DFT (PBE) gives FeCo₃ (space group No. 25) (-2% biaxial strain in the (010) plane) a net magnetization of 1.8 μ_B/atom.
DFT (PBEsol) gives NbCrSe₂ (space group No. 187) (remark: not the ground state) a net magnetization of 1.0 μ_B/atom.
DFT (PBEsol) gives CoAuCu (space group No. 156) (at 10 GPa) a net magnetization of 0.0 μ_B/atom.
DFT (PBEsol) predicts that ordered Mn₃Si₀.₅Sn₀.₅C (space group No. 123) has a net magnetization of 0.6 μ_B/atom.